First-principles data

Crystal	System	Method	Remark	ΔE_B(O 1s, initial state) with respect to the pristine-film O average [eV]	Initial-state contribution to the O 1s binding energy shift, referenced to the same atom with no defect present [eV]
InGaZnO4 in a low-density amorphous state at 4.75 g/cm³	O atom (bonded to 1 Ga and 2 Zn; 2.62 Å from the defect) at an O vacancy (charge +2; the missing O was bonded to 2 In and 2 Zn; nearest metals Zn at 1.9 Å, Zn at 2.3 Å, In at 2.3 Å, In at 3.0 Å and Zn at 3.3 Å)	r²SCAN	not checked against measurements; a learned potential made the glass; the structure isn't a minimum in HSE06; includes a lasting rearrangement of the glass; without the cell's charged background, about 0.2 eV higher per unit of positive charge; with the core hole its sign may differ	-0.03	0.36